compound  space group  case  functional  remark  electron affinity (EA) [eV]  experimental value
ordered HgSe0.5Te0.5(11-20)  R3m  thickness t = 11.2 Å  PBE  -  4.62  -
Bi2Sb2Se3Te3  -  two-dimensional structure  HSE06@PBE  doubtful  4.78  -
SnSiGe2  R3m  (11-20) surface, 8.4 Å film, hydrogen-capped  PBE  -  3.63  -
indium monosulfide  P-6m2  two-dimensional structure, layer count 1  HSEsol  -  4.25  -
NiClI  R3m  sheet, 1 layer  PBE+D3(BJ)  doubtful  4.72  -
stannic oxide(100)  P42/nmc  thickness t = 10.8 Å  PBE  -  6.30  SnO2 (P42/mnm): electron affinity 4.8 eV
VHfO4(001)  P21  thickness t = 14.9 Å  HSE06  doubtful: the step to a band edge, which was taken from another method's bands, may not hold here  2.19  -
bismuth telluride chloride  P63mc  two-dimensional structure, layer count 2  PBE+D3(BJ)  doubtful  3.93  -
ordered In0.5Ga0.5N(010)  Pmc21  thickness t = 17.5 Å  PBE  -  4.35  -
Sn2TiS3Se3  R3  two-dimensional structure, layer count 1  r2SCAN+D3(BJ)  doubtful  6.00  -
ordered Cs0.5K0.5F(110)  P4/mmm  thickness t = 5.7 Å  r2SCAN+D3(BJ)  -  0.35  -
Rb3Cs3Cl3IBr2(100)  Cmm2  thickness t = 8.7 Å  PBE  -  0.59  -
NaLiSe  F-43m  (110) surface, 9.2 Å film  PBEsol  doubtful: the cells may differ in a second way, such as a distortion that only some of them made, so their differences needn't come from the stated change  2.12  -
Cd2CaP2(11-20)  P-3m1  thickness t = 6.5 Å  r²SCAN  -  3.84  -
ordered Ge0.5Si0.5O2(010)  Cmmm  thickness t = 6.1 Å  PBE+D3(BJ)  -  5.55  -
ZrSSe  P3m1  two-dimensional structure, layer count 3  HSE06@PBE  doubtful  4.72  -
Si3Ge2Sn  Imm2  (100) surface, 8.1 Å film, hydrogen-capped  PBE  -  3.61  -
CdPbSTe(11-20)  R3m  thickness t = 8.5 Å  RPBE  -  3.37  -
Cd2CaAs2(11-20)  P-3m1  thickness t = 6.7 Å  HSE06@PBE  -  4.01  -
Zn6P3I2Cl  -  two-dimensional structure  LDA  doubtful  3.34  -
Si2Ge2H  -  two-dimensional structure, Br substituted for the outermost H atoms  HSE06@PBE  -  4.64  -
CsCl-type TlI  Pm-3m  (110) surface, 11.9 Å film  r²SCAN  -  3.54  TlI (Cmcm): electron affinity 3 eV
AlInCaO4(11-20)  R3m  thickness t = 8.5 Å  PBEsol  -  3.00  -
hexagonal indium(III) nitride(10-10)  -  thickness t = 9.2 Å  HSEsol  -  4.76  InN (P63mc): electron affinity 5.8 eV (approximate value)